Computed values

## amorphous In-Ga-Zn oxide (In:Ga:Zn = 2:1:1), Zn atom (bonded to 4 O; 1.97 Å from the defect) at an O vacancy (charge 0; the missing O was bonded to 1 In, 1 Ga and 1 Zn; nearest metals Ga at 1.5 Å, In at 1.7 Å, Zn at 2.0 Å, Ga at 3.1 Å and Zn at 3.5 Å)
HSE06 on r2SCAN geometries results
remark: such values missed their lab check; a learned potential made the glass
quadrupole coupling C_Q of ⁶⁷Zn: -21.5 MHz